Computed values

compound & space group & functional & wire-grid extinction ratio at 248 nm [dB] & wire-grid transmittance at 248 nm [%] \\
\hline
K$_{2}$ZnTe$_{2}$ & No. 72 & Meep, on r2SCAN+rVV10 with the gap of HSE06 & 41.0 & 36 \\